Within DD-PBE0, self-trapped holes (a peroxide at charge +2) in amorphous Ga-Zn oxide (Ga:Zn = 1:2) (n-type limit (E$_F$ at the CBM), versus the ideal film) (remark: a learned potential made the glass; not checked against measurements, and a related check on crystals missed) is found to have a σ of E$_f$ over sites at E$_F$ = VBM, q = +2 of 0.56 eV.
The band of the symmetric Si-C stretch of CH3 bonded to Si (one mode per cell) at the reacting site before the step Cl* + SiMe3* → SiMe3Cl (earlier: SiMe3Cl dissociates at its bond to Cl) on Ir(111) with no preadsorbed species (1.0 nm² surface cell) was studied in r2SCAN+rVV10 (remark: not checked against measurements), where its integrated IR absorption intensity per cell, polarised along the surface normal equals 9.3 km/mol.
A pair made of an aluminum substitutional on hafnium and a fluorine substitutional on oxygen in ordered Hf$_{0.5}$Zr$_{0.5}$O$_2$ in Pc, No. 7 (polar orthorhombic phase, Hf and Zr in alternate (001) planes, charge -1, spin 1/2, on the O site with 2 Hf and 1 Zr at a mean 2.11 Å, about C1 symmetry, nucleus: O with 2 Zr at 2.13 to 2.18 Å and 2 Hf at 2.13 to 2.29 Å, 2.18 Å from the atom with the most spin) was studied in PBEsol on HSE06 geometries, where its a$_{iso}$(¹⁷O) equals -5.71 MHz, its ¹⁷O anisotropic HFCC A$_{aniso}$ (A∥ = A$_{iso}$ + 2A_aniso) equals -4.70 MHz, its nuclear quadrupole coupling constant of ¹⁷O equals 0.97 MHz and its spin density integrated over the atom's Voronoi cell equals 0.064 electrons.
A rhodium interstitial defect in alpha-alumina in R$\bar{3}$c, No. 167 (charge 0, spin 1/2, about C1 symmetry, nucleus: Rh with 5 O at 2.03 to 2.41 Å and 1 Al at 2.16 Å, part of the defect and with the most spin) was studied in r2SCAN on HSE06 geometries (remark: transition-metal guests' couplings missed their lab check; the orbital term is left out, and may be large), where its ¹⁰³Rh isotropic hyperfine coupling constant A$_{iso}$ equals 126 MHz and its anisotropic ¹⁰³Rh hyperfine constant b (A∥ = a + 2b) equals 23.6 MHz.
polar orthorhombic (Pca21) HfO2 with Sc on 6.25% of the cation sites and compensating vacancies on 1.56% of the O sites (clamped to the polar phase's (111) plane at 0% biaxial strain, in its own lowest orientation, one quasi-random Hf30Sc2O63 cell) was studied in r2SCAN (remark: not checked against measurements), where its ΔE relative to the polar Pca2_1 film equals -0.1 meV per formula unit.
the gas-phase dissociative ionization e⁻ + WCl5(NMe3) → WCl4(NMe3)⁺ + Cl + 2 e⁻ was studied in PBE0-D3(BJ)//ωB97X-D3(BJ) (remark: not checked against measurements), where its thermodynamic threshold energy at 0 K equals 9.88 eV.
Within r2SCAN, a pair made of a magnesium substitutional on indium and a magnesium substitutional on indium in bixbyite indium oxide in Ia$\bar{3}$, No. 206 (energetically preferred configuration in each charge state) (remark: the pair may not be bound; not checked against measurements) is found to have a lowest principal elastic dipole moment at charge -2 and E$_F$ = E$_v$ (positive sign: defect expands the lattice) of -8.2 eV, a middle of the three eigenvalues of the elastic dipole P, charge state q = -2, Fermi level pinned at the VBM, P > 0 for expansion of -7.4 eV and a largest principal value of the elastic dipole tensor in charge state -2 with the Fermi level at the VBM (positive for lattice expansion) of -7.2 eV.
Within r2SCAN+rVV10, the band of the rock of CH3 bonded to C (mixed with the twist of CH2 bonded to C and Zn; the lower in wavenumber of 2 such; 2 modes per cell) at the reacting site before the step O-H* + O-ZnEt* → (O)2Zn* + C2H6 (earlier: ZnEt2 binds at O-H and loses Et as C2H6) on amorphous InGaZnO$_4$ surface model (OH coverage = 6.9 nm⁻²) (1.2 nm² surface cell) (remark: such values missed their lab check in r2SCAN+rVV10; one small patch, and a learned potential made the glass) is found to have an intensity-weighted harmonic frequency ΣI_iω_i/ΣI_i of 957 cm^-1 and an ω$_{harm}$ (D in place of H) of 704 cm^-1.